Calculated properties

r2SCAN gives UScSr₂O₆ (Fm3̄m, cubic) a formation energy per atom of -3.5 eV atom⁻¹.